DFT results

perovskite SrTiO₃ with 1 Al and 1 Ta both substituting for Ti per 8 formula units (lowest-energy configuration found, zero stress, space group Pm) was studied in r2SCAN+rVV10 (remark: not checked against measurements), where its mean bond distance around Sr equals 2.726 Å, its smallest nearest-neighbor distance around Sr equals 2.622 Å, its effective coordination number (ECN) of strontium equals 11.3, its maximum displacement d_max of Sr from its ideal site equals 0.09 Å, its mean bond distance around Ti equals 1.950 Å and its smallest nearest-neighbor distance around Ti equals 1.882 Å.

Within r2SCAN+rVV10, perovskite SrTiO3 with 1 Mg for Ti and 1 W for Ti in 4 formula units (lowest arrangement found, stress-free, space group P-1) (remark: not checked against measurements; its symmetry isn't settled) is found to have a mean bond distance around Sr of 2.737 Å, a smallest nearest-neighbor distance around Sr of 2.608 Å, an effective coordination number (ECN) of strontium of 11.1, a maximum displacement d_max of Sr from its ideal site of 0.05 Å, a mean bond distance around Ti of 1.951 Å and a smallest nearest-neighbor distance around Ti of 1.899 Å.

Within r2SCAN+rVV10, SrTiO₃ (perovskite, 8 f.u. cell, 4 Ba in place of Sr) (one quasi-random cell, (110) film at +2% biaxial strain, space group Cc) (remark: not checked against measurements; for one orientation of the dopants) is found to have a mean bond distance around Sr of 2.780 Å, a smallest nearest-neighbor distance around Sr of 2.656 Å, an effective coordination number (ECN) of strontium of 11.5, a maximum displacement d_max of Sr from its ideal site of 0.17 Å, a mean bond distance around Ba of 2.839 Å and a smallest nearest-neighbor distance around Ba of 2.745 Å.

Ga-doped SrHfO₃ perovskite with 1 Ga on Hf sites and 1 interstitial hydrogen per 8 f.u. (lowest-energy configuration found, zero stress, space group P1) was studied in r2SCAN+rVV10 (remark: not checked against measurements), where its mean bond distance around Sr equals 2.688 Å, its smallest nearest-neighbor distance around Sr equals 2.482 Å, its effective coordination number (ECN) of strontium equals 8.4, its maximum displacement d_max of Sr from its ideal site equals 0.26 Å, its mean bond distance around Hf equals 2.074 Å and its smallest nearest-neighbor distance around Hf equals 1.987 Å.

Ruddlesden-Popper Sr3Ti2O7 with 2 Hf for Ti in 2 formula units (lowest arrangement found, stress-free, space group Cc) was studied in r2SCAN+rVV10 (remark: not checked against measurements), where its mean bond distance around Sr equals 2.675 Å, its smallest nearest-neighbor distance around Sr equals 2.445 Å, its effective coordination number (ECN) of strontium equals 8.4, its maximum displacement d_max of Sr from its ideal site equals 0.16 Å, its mean bond distance around Ti equals 1.962 Å and its smallest nearest-neighbor distance around Ti equals 1.914 Å.

Within r2SCAN+rVV10, Sr₂TiO₄ in the Ruddlesden-Popper structure with 2 substitutional Hf on the Ti sublattice per 4-formula-unit cell (space group P21/c, lowest-energy configuration sampled, fully relaxed at zero pressure) (remark: not checked against measurements) is found to have a mean bond distance around Sr of 2.681 Å, a smallest nearest-neighbor distance around Sr of 2.405 Å, an effective coordination number (ECN) of strontium of 8.1, a maximum displacement d_max of Sr from its ideal site of 0.08 Å, a mean bond distance around Hf of 2.056 Å and a smallest nearest-neighbor distance around Hf of 2.042 Å.

Within r2SCAN+rVV10, perovskite SrTiO3 with 7 Zr for Ti in 8 formula units (one quasi-random cell, stress-free, space group P-1) (remark: not checked against measurements) is found to have a mean bond distance around Sr of 2.685 Å, a smallest nearest-neighbor distance around Sr of 2.492 Å, an effective coordination number (ECN) of strontium of 8.2, a maximum displacement d_max of Sr from its ideal site of 0.20 Å, a mean bond distance around Zr of 2.091 Å and a smallest nearest-neighbor distance around Zr of 2.073 Å.

Within r2SCAN+rVV10, a (110) superlattice of perovskite SrTiO3 and BaZrO3 (3 and 1 cation planes in turn, stress-free, space group Pmc21) (remark: not checked against measurements) is found to have a mean bond distance around Sr of 2.767 Å, a smallest nearest-neighbor distance around Sr of 2.577 Å, an effective coordination number (ECN) of strontium of 11.1, a maximum displacement d_max of Sr from its ideal site of 0.18 Å, a mean bond distance around Ba of 2.845 Å and a smallest nearest-neighbor distance around Ba of 2.749 Å.

the Ruddlesden–Popper (RP) compound Sr₃Hf₂O₇ (epitaxial (001) film, -2% in-plane biaxial strain, C2/c symmetry) was studied in r2SCAN+rVV10 (remark: not checked against measurements), where its mean bond distance around Sr equals 2.652 Å, its smallest nearest-neighbor distance around Sr equals 2.459 Å, its effective coordination number (ECN) of strontium equals 7.3, its maximum displacement d_max of Sr from its ideal site equals 0.13 Å, its mean bond distance around Hf equals 2.063 Å and its smallest nearest-neighbor distance around Hf equals 2.044 Å.

SrTiO₃ (perovskite, 8 f.u. cell, 3 Hf in place of Ti) (stress-free P1 structure, one SQS configuration) was studied in r2SCAN+rVV10 (remark: not checked against measurements), where its mean bond distance around Sr equals 2.723 Å, its smallest nearest-neighbor distance around Sr equals 2.494 Å, its effective coordination number (ECN) of strontium equals 10.1, its maximum displacement d_max of Sr from its ideal site equals 0.15 Å, its mean bond distance around Hf equals 2.057 Å and its smallest nearest-neighbor distance around Hf equals 2.026 Å.

perovskite SrTiO₃ with 2 substitutional Ga_Ti and 1 V_O in 4 formula units (lowest arrangement found, stress-free, space group Amm2) was studied in r2SCAN+rVV10 (remark: not checked against measurements), where its mean bond distance around Sr equals 2.684 Å, its smallest nearest-neighbor distance around Sr equals 2.530 Å, its effective coordination number (ECN) of strontium equals 9.5, its maximum displacement d_max of Sr from its ideal site equals 0.16 Å, its mean bond distance around Ga equals 1.937 Å and its smallest nearest-neighbor distance around Ga equals 1.836 Å.

Within r2SCAN+rVV10, SrTiO₃ (perovskite, 8 f.u. cell, 5 Ca in place of Sr) (one quasi-random cell, stress-free, space group Pm) (remark: not checked against measurements) is found to have a mean bond distance around Sr of 2.638 Å, a smallest nearest-neighbor distance around Sr of 2.460 Å, an effective coordination number (ECN) of strontium of 9.4, a maximum displacement d_max of Sr from its ideal site of 0.07 Å, a mean bond distance around Ca of 2.524 Å and a smallest nearest-neighbor distance around Ca of 2.368 Å.

RP-phase Sr₃Ti₂O₇ co-doped with 1 Al and 1 Nb at the Ti site per 2 f.u. (lowest arrangement found, stress-free, space group Amm2) was studied in r2SCAN+rVV10 (remark: not checked against measurements), where its mean bond distance around Sr equals 2.689 Å, its smallest nearest-neighbor distance around Sr equals 2.457 Å, its effective coordination number (ECN) of strontium equals 9.8, its maximum displacement d_max of Sr from its ideal site equals 0.07 Å, its mean bond distance around Ti equals 1.947 Å and its smallest nearest-neighbor distance around Ti equals 1.908 Å.

Within r2SCAN+rVV10, perovskite SrTiO₃ with 1 N and 1 F both substituting for O per 4 formula units (lowest-energy configuration found, zero stress, space group Pm) (remark: not checked against measurements; functionals give different space groups) is found to have a mean bond distance around Sr of 2.739 Å, a smallest nearest-neighbor distance around Sr of 2.576 Å, an effective coordination number (ECN) of strontium of 11.2, a maximum displacement d_max of Sr from its ideal site of 0.09 Å, a mean bond distance around Ti of 1.947 Å and a smallest nearest-neighbor distance around Ti of 1.822 Å.

perovskite SrTiO₃ with 2 substitutional Y_Ti and 1 V_O in 8 formula units (lowest-energy configuration found, zero stress, space group P1) was studied in r2SCAN+rVV10 (remark: not checked against measurements), where its mean bond distance around Sr equals 2.691 Å, its smallest nearest-neighbor distance around Sr equals 2.474 Å, its effective coordination number (ECN) of strontium equals 8.7, its maximum displacement d_max of Sr from its ideal site equals 0.27 Å, its mean bond distance around Ti equals 1.908 Å and its smallest nearest-neighbor distance around Ti equals 1.830 Å.

Within r2SCAN+rVV10, perovskite-type SrZrO₃ (epitaxial (001) film, -3% in-plane biaxial strain, P21/m symmetry) (remark: not checked against measurements) is found to have a mean bond distance around Sr of 2.626 Å, a smallest nearest-neighbor distance around Sr of 2.441 Å, an effective coordination number (ECN) of strontium of 7.6, a maximum displacement d_max of Sr from its ideal site of 0.15 Å, a mean bond distance around Zr of 2.075 Å and a smallest nearest-neighbor distance around Zr of 2.050 Å.